DFT results

hafnium titanate (I-4m2), +3% uniaxial strain along [001], other dimensions held by HSE06 => computed bandgap energy 3.77 eV; vs measured: HfTiO4 (orthorhombic, Pbcn): optical gap 3.42 eV (film, annealed, indirect allowed transition, XPS Hf:Ti 0.38:0.62, optical absorption)
Sn2GeSe3 (P-3m1), +4.5% shear strain between [11-20] and [0001] by PET-MAD-S 1.6 (machine-learned potential) => elastic strain energy 7.232 meV per atom, tangential stress 1.988 GPa
Nb4N5 (niobium nitride) (I4/m), -4.5% biaxial strain in the (100) plane, other dimensions held by PET-MAD-S 1.6 (machine-learned potential) => elastic strain energy 107.7 meV per atom, average in-plane normal stress (+ tensile, − compressive) -39.26 GPa
Ba3SrZr2O8 (barium strontium zirconium oxide) (Amm2), -1.5% uniaxial strain along [001] by PBEsol (remark: doubtful) => hole conductivity effective mass (directional harmonic mean) 1.737 mₑ
GeSiO4 (C2), at 6 GPa by MACE-MPA-0 (machine-learned potential) => volume 13.6 Å³/atom
Cu4PdNiSn2 (Pmm2), -2% biaxial strain in the (001) plane by r²SCAN => computed bandgap energy 0.00 eV
InGaSTe (Pmn21) by PET-OMAD-S (machine-learned potential) => volume 25.3 Å³/atom
Zr-Os compound ZrOs2 (P6_3/mmc), +1.2% biaxial strain in the (0001) plane by PBEsol => density of states within about 0.4 eV of the Fermi energy 0.923 states/eV per atom, elastic strain energy 6.754 meV per atom, average in-plane normal stress (+ tensile, − compressive) 5.157 GPa